According to PBEsol, an atomically thin sheet of HfTi2Se6 (uniaxial strain of -1.2% in the sheet plane, transverse to the shortest primitive vector) has a mean distance to the nearest neighbour of 2.555 Å, a height between the outermost atoms of 3.138 Å, a shortest distance from Hf to its first shell of neighbours of 2.624 Å, a longest distance from Hf to its first shell of neighbours of 2.633 Å and a transverse strain in the plane of 0.315 %. According to PBEsol, an atomically thin sheet of GaSBr has a mean distance to the nearest neighbour of 2.443 Å, a height between the outermost atoms of 5.555 Å, a lattice constant a of 3.517 Å, a lattice constant b of 5.000 Å and a mean distance from the Ga site to its 6 nearest neighbours of 2.483 Å. At the PBE level, Mg2AuCu3 (R-3m, no. 166) ((0001)-plane biaxial strain: +1.5%, cell clamped out of plane) shows a mean distance to the nearest neighbour of 2.701 Å, a shortest distance from Au to its first shell of neighbours of 2.625 Å and a longest distance from Au to its first shell of neighbours of 2.985 Å. At the PBEsol level, SiGe3 (P-4m2, no. 115) ((001)-plane biaxial strain: -3%, cell clamped out of plane) shows a mean distance to the nearest neighbour of 2.369 Å, a shortest distance from Ge to its first shell of neighbours of 2.360 Å and a longest distance from Ge to its first shell of neighbours of 2.398 Å. At the r2SCAN level, LaTiNO2 (Pmma) (on the lattice of LaZrNO2) shows a mean distance to the nearest neighbour of 2.141 Å and a mean distance from the Ti site to its 6 nearest neighbours of 2.108 Å. According to r2SCAN, fluorite-type Al2Cu ((001)-plane biaxial strain: -3%, cell clamped out of plane) has a mean distance to the nearest neighbour of 2.432 Å, a shortest distance from Al to its first shell of neighbours of 2.432 Å and a longest distance from Al to its first shell of neighbours of 2.432 Å. According to r2SCAN, Hf2MoN3 (P-3m1) (on the lattice of Ti2MoN3) has a mean distance to the nearest neighbour of 2.129 Å and a mean distance from the Hf site to its 6 nearest neighbours of 2.136 Å. According to PBEsol, MnFe4Pd5 (P2/m) (on the lattice of MnFe4Ni5) has a mean distance to the nearest neighbour of 2.457 Å and a mean distance from the Pd site to its 12 nearest neighbours of 2.475 Å. According to PBE, NbW7 (Im-3m, no. 229) (with the lattice vectors of NbAg7) has a mean distance to the nearest neighbour of 2.859 Å and a mean distance from the W site to its 8 nearest neighbours of 2.859 Å. According to PBE, a sheet of WTiSe3Te (+0.75% biaxial strain in its plane) has a mean distance to the nearest neighbour of 2.593 Å, a height between the outermost atoms of 3.512 Å, a shortest distance from W to its first shell of neighbours of 2.557 Å and a longest distance from W to its first shell of neighbours of 2.748 Å. At the PBEsol level, SnGe7 (P3m1, no. 156) ((0001)-plane biaxial strain: +3%, cell clamped out of plane) shows a mean distance to the nearest neighbour of 2.509 Å, a shortest distance from Ge to its first shell of neighbours of 2.466 Å and a longest distance from Ge to its first shell of neighbours of 2.684 Å. At the PBE level, HfGeO4 (I41md, no. 109) (with the lattice vectors of HfSnO4) shows a mean distance to the nearest neighbour of 2.007 Å and a mean distance from the Ge site to its 6 nearest neighbours of 2.042 Å. According to PBEsol, EuTe (Fm-3m) (+2% uniaxial strain along [111], other dimensions held) has a mean distance to the nearest neighbour of 3.208 Å, a shortest distance from Eu to its first shell of neighbours of 3.208 Å and a longest distance from Eu to its first shell of neighbours of 3.208 Å. According to PBEsol, LaIr3Ge2 (P6/mmm, no. 191) ([1-100] axis strained by +3%, remaining dimensions unchanged) has a mean distance to the nearest neighbour of 2.641 Å, a shortest distance from Ir to its first shell of neighbours of 2.509 Å and a longest distance from Ir to its first shell of neighbours of 2.880 Å. According to PBEsol, CrTi3ZrN5 (I4mm) (-2.4% biaxial strain in the (001) plane, other dimensions held) has a mean distance to the nearest neighbour of 2.047 Å, a shortest distance from Ti to its first shell of neighbours of 1.988 Å and a longest distance from Ti to its first shell of neighbours of 2.246 Å. According to PBEsol, Hg6S5Se (P-4m2, no. 115) (with the lattice vectors of Cd6S5Se) has a mean distance to the nearest neighbour of 2.533 Å and a mean distance from the Hg site to its 4 nearest neighbours of 2.541 Å.